Compound  Space group  Case  Functional  Remark  Result
SrLaGa3O7  Cmm2  Zr at the La position, under the most favorable growth conditions for the defect  r2SCAN with HSE06 band edges  -  defect formation energy at the valence band maximum (q = +1) -2.02 eV; defect formation energy at the valence band maximum (q = -1) 6.58 eV
ordered Zr0.75Ti0.25N  Pm-3m  (110) surface, terminated by a half-occupied layer of Zr2N2, with ZrTiN2 beneath  r2SCAN  -  directionally averaged tensile surface stress 2.6 N/m
ordered Hf0.5Zr0.5O2  P-1  O vacancy defect, Wyckoff position 2i (0.43, 0.17, 0.34)  HSE06  further charges may be stable  E_ZPL (hole capture, initial charge +1) 3.63 eV; relaxation energy for hole capture in charge state +1 1.21 eV; average vibrational quantum for hole capture by a center of charge +1 52 meV; HR factor S, lower limit (h⁺ capture, charge state +1) 23.1; classical barrier ΔEb for non-radiative hole capture in the +1 charge state 1.22 eV; Eem (radiative h⁺ capture, initial charge +1) 2.42 eV
ordered In0.25Al0.75As  P-43m  O at the As position  r2SCAN with HSE06 band edges  -  (+/-) CTL above the VBM 1.04 eV; (+/-) CTL below the CBM 1.14 eV
InIrSe3  R-3  (0001) surface, ending in 3 Se over Ir, from the bulk band edges  r2SCAN+rVV10  -  VBM depth below vacuum 5.98 eV
Ba2Ir2InSn3  Cm  (100) surface, Ba-terminated, with 2 Sn beneath  r2SCAN  -  workfunction 2.01 eV
BaGeF6 (barium hexafluorogermanate)  R-3m  (11-20) surface, terminated by 2 F, with BaGeF2 beneath, from the bulk band edges  HSE06  -  VBM depth below vacuum 10.73 eV
orthorhombic strontium hafnate  Pnma  neutral Sr vacancy defect, Sr-rich regime  r2SCAN  -  formation energy of the unrelaxed defect 10.74 eV; change in total magnetization 2 Bohr magnetons
ZnBeGe2N4  I-4  N vacancy  r2SCAN with HSE06 band edges  -  E_ZPL (hole capture, initial charge 0) 2.55 eV; relaxation energy for hole capture in charge state 0 0.54 eV; average vibrational quantum for hole capture by a center of charge 0 64 meV; HR factor S, lower limit (h⁺ capture, charge state 0) 8.4; classical barrier ΔEb for non-radiative hole capture in the 0 charge state 1.87 eV; Eem (radiative h⁺ capture, initial charge 0) 2.01 eV
La3YO6  R-3  Y vacancy defect, 3a site at x = 0, y = 0, z = 0, growth conditions giving the lowest defect formation energy  r2SCAN with HSE06 band edges  further charges may be stable  defect formation energy at the valence band maximum (q = +3) 3.50 eV; defect formation energy at the valence band maximum (q = +2) 3.52 eV; defect formation energy at the valence band maximum (q = +1) 4.19 eV; defect formation energy at the valence band maximum (q = 0) 5.11 eV; defect formation energy at the valence band maximum (q = -1) 6.73 eV; defect formation energy at the valence band maximum (q = -3) 9.82 eV
CdCON2H4Cl2  P-1  S at the N position  HSE06  -  (+/-) CTL above the VBM 3.36 eV; (+/-) CTL below the CBM 1.89 eV
Si (silicon)  -  complex formed by Al on a lattice site and C on a lattice site  r2SCAN  -  E_bind (energy cost of separating the pair) for Al_{Si}^- + C_{Si}^0 → (Al_{Si}–C_{Si})^- 0.72 eV